Calculated properties

formula; theory; remark; reaction energy (each species adsorbed separately) [eV]
elementary step Ru(cyclo[CH₂CHCHCHCHCH])(C₆H₆)(ads) → Ru(C₆H₆)(ads) + cyclo[CH₂CHCHCHCHCH](ads) on the Ru(101̄1) surface; optB88-vdW//rev-vdW-DF2; this method puts whole depositions too far uphill; -0.11